First-principles data

Task: estimate the r2SCAN+rVV10 result for AuSbO (P21/m).
Answer: volume 18.9 Å³/atom

Task: estimate the DFT-r2SCAN result for RuIrSe4 (#62).
Answer: energy of formation -0.46 eV/atom

Task: estimate the r2SCAN+rVV10 result for Ta2PtTe5 (#63) (non-spin-polarized).
Answer: calculated band gap 0.00 eV

Task: estimate the r2SCAN+rVV10 result for the (310) face of TiW (#227).
Answer: work function 3.83 eV

Q: What does DFT-HSE06 give for BeB2C2 (Pmmn)?
A: The calculated band gap is 1.10 eV.

Task: estimate the r2SCAN+U result for CuZn3Fe8O16 (P-4m2).
Answer: volume 10.7 Å³/atom

Q: What does DFT-r2SCAN give for Ta3C (C2/m)?
A: The volume is 15.0 Å³/atom.

Q: What does DFT-HSE06 give for Sr2RuO5 (#14)?
A: The energy of formation is -1.93 eV/atom.

Task: estimate the DFT-r2SCAN result for Ti2NiBe (#59).
Answer: bulk modulus 140 GPa

Q: What does DFT-r2SCAN give for Ti7Ge (P-6m2)?
A: The largest atomic moment is 0.61 μB, the magnetisation is 0.00 T and the size of the spin polarisation at Fermi level is 0.00 %.

Q: What does DFT-r2SCAN give for V4CrRh (#131)?
A: The net moment is 0.09 μB/atom.

Task: estimate the DFT-r2SCAN result for germanium(IV) nitride (#220).
Answer: volume 11.3 Å³/atom